DFT results

Task: estimate the r2SCAN+rVV10 result for Ba-substituted perovskite SrTiO3 (3 Ba on Sr sites per 4 formula units) (lowest arrangement found, (110) film at 0% biaxial strain, space group Pm, pseudocubic axes a ≤ b) (remark: not checked against measurements; for one orientation of the dopants; omits the quantum motion that keeps real SrTiO3 non-polar; includes local shifts around the defects).
Answer: mean polar displacement of Ti along a 0.094 Å, mean polar displacement of Ti along b 0.094 Å and mean polar displacement of Ti along c 0.092 Å

Q: What does r2SCAN+rVV10 give for Zr-substituted perovskite BaTiO3 (6 Zr on Ti sites per 8 formula units) (single SQS realization in space group P4mm, no external stress, a ≤ b ≤ c in the pseudocubic frame) (remark: not checked against measurements; its symmetry isn't settled; includes local shifts around the defects)?
A: The mean polar displacement of Ti along a is 0.000 Å, the mean polar displacement of Ti along b is 0.000 Å and the mean polar displacement of Ti along c is 0.174 Å.

Task: estimate the r2SCAN+rVV10 result for an anatase cell of 8 TiO2 units in which antimony replaces 2 of the titanium atoms and nitrogen replaces 2 of the oxygen atoms (Pmm2 symmetry, lowest in energy of the configurations tested, relaxed at zero stress, axes as in ideal anatase (a ≤ b)) (remark: not checked against measurements; functionals disagree on whether it's polar; includes local shifts around the defects).
Answer: mean polar displacement of Ti along a 0.000 Å, mean polar displacement of Ti along b 0.000 Å and mean polar displacement of Ti along c 0.041 Å

Task: estimate the DFT (LDA) result for (Mg + Ta)-doped rutile TiO2 (8-f.u. cell, Ti sites substituted with 1 Mg and 2 Ta) (stress-free orthorhombic cell (Imm2), most stable ordering examined, axes of the rutile prototype with a ≤ b) (remark: not checked against measurements; functionals disagree on how polar it is; undoped rutile TiO2 comes out much too soft; includes local shifts around the defects).
Answer: mean polar displacement of Ti along a 0.013 Å, mean polar displacement of Ti along b 0.013 Å and mean polar displacement of Ti along c 0.000 Å

Q: What does r2SCAN+rVV10 give for SrTiO3 (perovskite, 4 f.u.) with 1 N-for-O and 1 F-for-O substitutions (unstressed, most stable arrangement identified, Pm space group, pseudo-cubic notation with a ≤ b ≤ c) (remark: not checked against measurements; functionals give different space groups; omits the quantum motion that keeps real SrTiO3 non-polar; includes local shifts around the defects)?
A: The mean polar displacement of Ti along a is 0.037 Å, the mean polar displacement of Ti along b is 0.000 Å and the mean polar displacement of Ti along c is 0.050 Å.

Task: estimate the DFT (LDA) result for the rutile polymorph of TiO2 ((100) film at +3% biaxial strain, space group Pnn2, the ideal rutile cell's axes) (remark: not checked against measurements; undoped rutile TiO2 comes out much too soft).
Answer: mean polar displacement of Ti along a 0.000 Å, mean polar displacement of Ti along b 0.000 Å and mean polar displacement of Ti along c 0.107 Å

Task: estimate the DFT-PBEsol result for a perovskite cell of 4 SrTiO3 units with co-substitution of 1 Ti by Nb and 1 O by N (lowest-energy configuration found, zero stress, space group P1, pseudocubic axes with a ≤ b ≤ c) (remark: not checked against measurements; functionals disagree on whether it's polar; omits the quantum motion that keeps real SrTiO3 non-polar; includes local shifts around the defects).
Answer: mean polar displacement of Ti along a 0.006 Å, mean polar displacement of Ti along b 0.005 Å and mean polar displacement of Ti along c 0.120 Å

Q: What does r2SCAN+rVV10 give for the rutile polymorph of TiO2 ((100) film clamped to the lattice of RuO2, space group Pnn2, the ideal rutile cell's axes) (remark: not checked against measurements; undoped rutile TiO2 comes out much too soft)?
A: The mean polar displacement of Ti along a is 0.000 Å, the mean polar displacement of Ti along b is 0.000 Å and the mean polar displacement of Ti along c is 0.160 Å.

Q: What does DFT-PBEsol give for perovskite SrTiO3 ((001) film at -1% biaxial strain, space group I4cm, pseudocubic axes a ≤ b) (remark: not checked against measurements; functionals disagree on how polar it is; omits the quantum motion that keeps real SrTiO3 non-polar)?
A: The mean polar displacement of Ti along a is 0.000 Å, the mean polar displacement of Ti along b is 0.000 Å and the mean polar displacement of Ti along c is 0.080 Å.

Task: estimate the DFT-PBEsol result for rutile TiO2 ((101) film clamped to the lattice of MoO2, space group P1, the ideal rutile cell's axes) (remark: not checked against measurements; undoped rutile TiO2 comes out much too soft).
Answer: mean polar displacement of Ti along a 0.001 Å, mean polar displacement of Ti along b 0.001 Å, mean polar displacement of Ti along c 0.003 Å and ionic polarization from formal charges 0.7 μC/cm²

Task: estimate the DFT (LDA) result for rutile-phase TiO2 with 1 substitutional Zr on the Ti sublattice per 8-formula-unit supercell (monoclinic Cm structure, (110) film constrained to the MoO2 lattice, directions refer to the ideal rutile cell, taking a ≤ b) (remark: not checked against measurements; for one orientation of the dopants; undoped rutile TiO2 comes out much too soft; includes local shifts around the defects).
Answer: mean polar displacement of Ti along a 0.030 Å, mean polar displacement of Ti along b 0.030 Å and mean polar displacement of Ti along c 0.002 Å

Task: estimate the DFT-PBEsol result for Zr-substituted perovskite SrTiO3 (3 Zr on Ti sites per 8 formula units) (one SQS supercell relaxed to zero stress, P1 symmetry, pseudocubic a ≤ b ≤ c) (remark: not checked against measurements; omits the quantum motion that keeps real SrTiO3 non-polar; includes local shifts around the defects).
Answer: mean polar displacement of Ti along a 0.092 Å, mean polar displacement of Ti along b 0.092 Å and mean polar displacement of Ti along c 0.053 Å

Task: estimate the DFT (LDA) result for a rutile TiO2 supercell (8 formula units) containing 1 oxygen vacancy and 2 Y substituting for Ti ((110) film commensurately strained to a IrO2 substrate, minimum-energy configuration among those examined, P1, ideal rutile axes ordered a ≤ b) (remark: not checked against measurements; the rutile cell is partly reconstructed; functionals disagree on how polar it is; for one orientation of the dopants; undoped rutile TiO2 comes out much too soft; includes local shifts around the defects).
Answer: mean polar displacement of Ti along a 0.036 Å, mean polar displacement of Ti along b 0.003 Å and mean polar displacement of Ti along c 0.074 Å

Task: estimate the DFT (LDA) result for perovskite CaTiO3 with 1 substitutional Mg_Ti and 1 V_O in 8 formula units (lowest-energy configuration found, zero stress, space group P1, pseudocubic axes with a ≤ b ≤ c) (remark: not checked against measurements; includes local shifts around the defects).
Answer: mean polar displacement of Ti along a 0.008 Å, mean polar displacement of Ti along b 0.000 Å and mean polar displacement of Ti along c 0.036 Å

Task: estimate the r2SCAN+rVV10 result for perovskite-structured CaTiO3 with 1 vacancy on the Ti sublattice and 2 on the O sublattice per 8 f.u. (lowest-energy configuration found, zero stress, space group P1, pseudocubic axes with a ≤ b ≤ c) (remark: not checked against measurements; includes local shifts around the defects).
Answer: mean polar displacement of Ti along a 0.063 Å, mean polar displacement of Ti along b 0.041 Å and mean polar displacement of Ti along c 0.001 Å

Q: What does r2SCAN+rVV10 give for a superlattice built from repeated rutile TiO2/HfO2 (001) bilayers (3/3 cation-plane stacking, zero stress, Pm symmetry, ideal rutile axes a ≤ b) (remark: not checked against measurements; functionals give different space groups; undoped rutile TiO2 comes out much too soft)?
A: The mean polar displacement of Ti along a is 0.015 Å, the mean polar displacement of Ti along b is 0.092 Å and the mean polar displacement of Ti along c is 0.000 Å.